orthorhombic ZrSiS (zirconium silicon sulfide) (Cmme), selenium incorporated on the sulfur sublattice, doped at 1 in 8, biaxially strained by +1.6% in the (110) plane by SevenNet-l3i5 (machine-learned potential) → ΔE<sub>sub</sub> 0.5 eV
4H-carborundum, nitrogen incorporated on the carbon sublattice (site 1 of 2), doped at 1 in 16, biaxially strained by -1.6% in the (0001) plane by DFT-PBEsol → ΔE<sub>sub</sub> -0.3 eV
Li2RhGa (F-43m), Pd substituting for Rh, 1 in 8 by PET-OMat-S (machine-learned potential) → ΔE<sub>sub</sub> -0.3 eV
NbSSe, bismuth incorporated on the selenium sublattice in a sheet, 1-in-12 replacement by MACE-MPA-0 (machine-learned potential) → ΔE<sub>sub</sub> 1.3 eV
α-trisilicon tetranitride, oxygen incorporated on the nitrogen sublattice (site 4 of 4), 1-in-16 replacement by DFT-PBEsol → ΔE<sub>sub</sub> 1.2 eV
HfTiGa2As2 (C2), Zr substituting for Ti, 1 in 6 by PET-OMAD-S (machine-learned potential) → ΔE<sub>sub</sub> -0.5 eV
trigonal NiAl<sub>2</sub> (P-3m1), germanium incorporated on the aluminum sublattice, 1-in-18 replacement by DFT-PBEsol → ΔE<sub>sub</sub> 0.3 eV
cubic TiMo (Pm-3m), zirconium incorporated on the titanium sublattice, 1-in-16 replacement by DFT-PBEsol → ΔE<sub>sub</sub> 0.4 eV
InAl3O6 (R3), Zn substituting for In, 1 in 4 by DFT-PBEsol → ΔE<sub>sub</sub> 2.0 eV
hexagonal ZrN (zirconium(III) nitride) (P6<sub>3</sub>/mmc), carbon incorporated on the nitrogen sublattice, 1-in-18 replacement by DFT-PBE → ΔE<sub>sub</sub> 1.8 eV
tetragonal YCoGa<sub>5</sub> (P4/mmm), strontium incorporated on the yttrium sublattice, 1-in-4 replacement by PET-OMat-S (machine-learned potential) → ΔE<sub>sub</sub> 1.6 eV
W2MoGe2Si4 (Fmm2), V substituting for W (next to 2 Ge and 8 Si), 1 in 6 by DFT-r2SCAN → ΔE<sub>sub</sub> -0.3 eV
tetragonal C (carbon) (I4<sub>1</sub>/amd), substitutional oxygen atom, doped at 1 in 32, biaxially strained by -1% in the (001) plane by DFT-PBEsol (remark: doubtful) → ΔE<sub>sub</sub> 5.3 eV
rhombohedral GaAl<sub>2</sub>N<sub>3</sub> (R3), tin incorporated on the gallium sublattice (site 1 of 2), 1-in-8 replacement by DFT-r2SCAN (remark: doubtful: it includes the strain energy of another functional's geometry) → ΔE<sub>sub</sub> 4.0 eV
Ge3As4 (P31c), O substituting for As (site 2 of 4), 1 in 16 by DFT-PBE (remark: doubtful: it includes the strain energy of another functional's geometry) → ΔE<sub>sub</sub> -1.2 eV
HfZrGe2O8 (I-4), Ga substituting for Ge (site 2 of 2), 1 in 4 by DFT-r2SCAN (remark: doubtful: it includes the strain energy of another functional's geometry) → ΔE<sub>sub</sub> 1.7 eV